Simulation summary

MoCoGe, film with its surfaces parallel to the (001) planes, about 14 Å thick (on the ordered crystal's own axes) by GGA-PBEsol → density of states within about 0.2 eV of the Fermi level 0.924 states/eV per atom